Computed values

According to DFT-PBEsol, Zr2TiNi2Si3 (Cmc21) has a D(E) averaged from about 0.4 eV below to about 0.4 eV above EF of 0.600 states/eV per atom.
At the r²SCAN+rVV10 level, MgY3Al2 (P4/mmm) shows a D(E) averaged from about 0.2 eV below to about 0.2 eV above EF of 0.488 states/eV per atom.
According to SevenNet-0 (machine-learned potential), Hf2ZrSiC4 (P3m1) (P3m1-type order, 40% pairs of dissimilar atoms) has an energy relative to the P3m1 ordering with 20% unlike pairs of 7.153 meV per atom.
At the rSCAN level, NbAu (P4/mmm) shows a D(E) averaged from about 0.2 eV below to about 0.2 eV above EF of 0.756 states/eV per atom and an average Fermi velocity of 5.696 10⁵ m/s.
According to hybrid DFT (HSE06), Cu2MgGeS2Se2 (C2) has an average volume per atom of 21.1 Å3/atom.
At the PBEsol+DMFT level, Mn4Ni5 (I4/mmm) (+3% (001) biaxial strain) (remark: not the ground state) shows a computed energy band gap of 0.00 eV.
At the r²SCAN+SOC level, Nb2WSe6 (C2/m) (remark: doubtful) shows a D(E) averaged from about 0.2 eV below to about 0.2 eV above EF of 0.279 states/eV per atom.
At the DFT (r2SCAN) level, LaZn2GaAl (Imm2) shows a length of lattice vector a of 4.244 angstrom, a b-axis lattice constant of 4.260 angstrom, a unit-cell parameter c of 10.84 angstrom, a density of 6.208 g cm⁻³, a ⟨dNN⟩ of 2.666 angstrom and a shortest bond length from Al to its first coordination sphere of 2.556 angstrom.